Calculated properties

alpha-quartz SiO2 in P3221, C on O's site next to a vacancy of O, net spin 1 μB at charge +1 and 2 μB at charge 0; HISS (remark: the spin is unsure; a lower electronic state was found; such values missed their lab check); vertical luminescence energy for conduction-band electron capture, initial defect charge +1: 1.44 eV; vertical photoionization energy for electron emission from charge state 0: 6.87 eV; E_em for hole capture at q = 0 (vertical, if radiative): 2.10 eV; vertical photoionization energy for hole emission from charge state +1: 7.53 eV
TaN in No. 187, solute Ga atoms, element-rich limits at μ_i = μ_i(pure element) or where a vacancy formation energy reaches zero, other compounds neglected; PBEsol on r²SCAN geometries (remark: the same calculation in r2SCAN missed its lab check; may not be converged with the cell's size; this route is in doubt); Ta-rich equilibrium activation enthalpy of diffusion via V_N, with its most stable site as the zero of energy: 7.16 eV; equilibrium activation energy for diffusion by the N vacancy mechanism, relative to its most stable site (N-rich limit): 15.16 eV
O vacancy with added NH near the interface of Al2O3 on GaN(0001), a-Al2O3/GaN(0001) Ga-face, interface 1, 0.8 Å into the a-Al2O3; DFT (r2SCAN) (remark: one site in one model; a lower structure may be missing; not checked against measurements); binding energy of NH (positive for bound) referenced to the free NH radical, E_F at the valence-band maximum of GaN: 3.34 eV; binding energy of NH relative to the free radical (positive = bound), Fermi energy at the GaN gap centre: 5.71 eV
parallel-stacked bilayer GeI2 (AbC AbC), site order: bottom to top, uppercase = anion; HSE06 on r²SCAN+rVV10 geometries (remark: not checked against measurements); calculated E_g: 2.70 eV
second activated complex formed as H3PO4 acts with H3O⁺ to break the Si–O bond of Si(OSiH3)(OH)2-OH (a cluster mimicking SiO2) in aqueous solution, 3 further explicit waters, etchant at 1 mol/L, its parts already together, associative path; at this point: Si-O breaks; B3LYP-D4/C-PCM; d(Si–O) for the bond to the leaving group: 2.323 angstrom; magnitude of the imaginary wavenumber: 85 cm-1
shorted MIM capacitor with a wurtzite GaN(0001) layer and SrVO3(001) electrodes (SrO termination), t = 8 cation planes, SrVO3 (Pm-3m perovskite) strained to film, abrupt, single-domain; LDA on r²SCAN+rVV10 geometries (remark: not checked against measurements; an electrode reconstructed; sensitive to spin; carriers spilled into the film in r2SCAN+rVV10, so barriers and fields reflect a pinned band edge, not the interface); E_z in the film (+z along the out-of-plane polarization): -15.3 MV/cm
diamond(111) with each outermost C atom bearing one H, ordered monolayer of the alkene C8H8 (C-H* + R-CH=CH2 → C-CH2CH2R*, R = phenyl), surface density 3.65 molecules per nm², 1 in each cell; optB88-vdW on rev-vdW-DF2 geometries (remark: not checked against measurements); monolayer formation energy per molecule from the uncoated substrate and the vapor (negative values favorable): -0.63 eV
substitutional Al on Mo sites at the (103)[010] symmetric tilt grain boundary of C11b-MoSi2, 1 solute atom per 0.99 nm²; RPBE (remark: not checked against measurements); energy change on moving the solute from a substitutional site in bulk MoSi2 to the most stable segregation site: -0.55 eV
fluorinated rutile SnO2(110) (9.3 F/nm²), reaction Sn* + 4 F* + 3 C2H6(g) → Sn vacancy + SnF(C2H5)3(g) + 3 HF(g) at a top Sn atom (originally bonded to 5 O and 1 F), 1.29 nm² supercell; ωB97M-V//r²SCAN+rVV10 (remark: r2SCAN+rVV10 missed its lab check on which materials etch; sensitive to the slab's thickness); energy change of the overall reaction per etched atom: 7.95 eV
NbB2 in No. 191, silicon diffusion by exchange with a vacancy, substitutional on the Nb site, paired with V_Nb; optB86b-vdW on r²SCAN geometries (remark: not checked against measurements; a structure wasn't relaxed in its final electronic state; an upper bound; activation energies built on it missed their lab check); in-plane migration barrier, (001) plane: 4.00 eV; upper limit on the migration energy for diffusion in all three dimensions: 6.66 eV; peak energy of the highest impurity–vacancy exchange step, measured from the most strongly bound impurity–vacancy pair: 0.27 eV
aqueous complexation reaction [Mn(H2O)6]³⁺ + SO4²⁻ = [Mn(SO4)(H2O)5]⁺ + H2O, ligand, in any protonation state: sulfate; LC-ωPBE-D3(BJ)/SMD//B3LYP-D4 with no outer waters (remark: the same calculation in ωB97M-V/SMD missed its lab check; the method's mean absolute error on like measurements is 10.4 log units); decadic logarithm of the complexation constant at 25 °C: 22.6
GaAs, gold substitutional on gallium, neutral charge state, spin moment 2 μ_B, defect density 1×10²⁰ cm⁻³; PBEsol (partly with r²SCAN force constants) + T-matrix and Boltzmann transport (remark: the same calculation in r2SCAN missed its lab check; leaves out scattering by the defect's spin or reorientation; rough, as its electronic state depends on the k-points); κ_L reduction at room temperature: 56 %; defect contribution to the thermal resistivity at room temperature: 36 m K/kW